Computed values

trigonal GePdSn in P3m1; r2SCAN meta-GGA; formation energy: -0.24 eV/atom
tetragonal MoO6Zn3 in P-42_1m; r2SCAN meta-GGA; formation energy: -1.77 eV/atom
ZrNbWN5 in P21/c; r2SCAN meta-GGA; formation energy: -1.06 eV/atom
CaMnTi2O6 in P42mc; r2SCAN+U; formation energy: -3.13 eV/atom
monoclinic PtSe2Sr in C2/m; r2SCAN meta-GGA; formation energy: -1.32 eV/atom
rhombohedral ordered K0.5Li1.5TiF6 in R-3; r2SCAN meta-GGA; formation energy: -3.42 eV/atom
orthorhombic GaO4Sb in P2_12_12, spin-paired calculation; r2SCAN meta-GGA; formation energy: -1.78 eV/atom
monoclinic O6RuTi2 in P2_1/c; r2SCAN+U; formation energy: -2.60 eV/atom
trigonal MnRh3Sb4 in P-31m; r2SCAN+rVV10; formation energy: -0.45 eV/atom
tetragonal As5Ca8S in I-4; r2SCAN+rVV10; formation energy: -1.51 eV/atom
RbRu2F6 in R-3m; r2SCAN meta-GGA; formation energy: -2.03 eV/atom
monoclinic P3Re2RuZn2 in P2_1/m; r2SCAN+rVV10; formation energy: -0.01 eV/atom